Calculated properties

crystal & space group & system & functional & remark & result & lab value \\
\hline
Hf$_2$ZnN & R$\bar{3}$m, No. 166 & (11$\bar{2}$0) slab, 6.4 Å film & DFT (PBEsol) & - & surface formation energy 2.20 J m⁻² & - \\
Mn$_3$Si$_4$ & I4/mmm, No. 139 & (001) slab, 9.2 Å film & HSE06 hybrid DFT & doubtful: it includes the strain energy of another functional's geometry & surface formation energy 2.51 J m⁻² & - \\
In$_4$PAs$_2$Sb & I$\bar{4}$, No. 82 & - & HISS & - & calculated largest gap near E$_F$ 0.753 eV; calculated HOMO-LUMO gap 0.753 eV & - \\
alpha-Co & P6$_3$/mmc, No. 194 & (0001) slab, 6.0 Å film & HSE06 hybrid DFT & doubtful: it includes the strain energy of another functional's geometry & surface formation energy 1.57 J m⁻² & Co (β (HCP), P63/mmc): mean surface energy = 2.1 J/m² \\